Calculated properties

We ran r²SCAN on Al replacing Hf (Al_Hf) in ferroelectric orthorhombic hafnium oxide (spin state with total moment 1 μB for defect charge 0 and 0 μB for defect charge -1) (remark: the same atoms are lower as another defect; from an extrapolated curve; such barriers missed their lab check, and real ones can be far lower) and found that its classical capture barrier from the configuration-coordinate curves (hole capture at charge -1) is 0.10 eV and its Marcus capture barrier (hole capture at charge -1) is 0.13 eV.
When the C-vacancy pair (C_Al–V_O) in alpha-alumina (spin state with total moment 2 μB for defect charge -1 and 1 μB for defect charge -2) is calculated with HSE (remark: the same atoms are lower as another defect; it has rearranged away from the named sites; such barriers missed their lab check, and real ones can be far lower), the classical capture barrier from the configuration-coordinate curves (electron capture at charge -1) is 0.43 eV, the Marcus capture barrier (electron capture at charge -1) is 0.42 eV and the Marcus capture barrier (hole capture at charge -2) is 1.13 eV.